{"formula": "orthorhombic WGeSi", "sg": "Amm2, no. 38", "case": "uniaxial [010] strain of -1%", "xc": "r2SCAN", "longest distance from Ge to its first shell of neighbours [Å]": 2.722, "mean transverse strain [%]": 0.150}
{"formula": "orthorhombic SiGe7", "sg": "Amm2, no. 38", "case": "uniaxial [010] strain of +1%", "xc": "PBE", "longest distance from Ge to its first shell of neighbours [Å]": 2.511}
{"formula": "MnP-type PtGe", "sg": "Pnma, no. 62", "case": "biaxial ε∥ = -0.8%, (001) plane", "xc": "r2SCAN", "longest distance from Ge to its first shell of neighbours [Å]": 2.664, "strain normal to the (001) plane [%]": 0.864}
{"formula": "orthorhombic GeS", "sg": "Pnma", "case": "+3% biaxial strain in the (100) plane", "xc": "rev-vdW-DF2", "longest distance from Ge to its first shell of neighbours [Å]": 2.494, "strain normal to the (100) plane [%]": -1.407}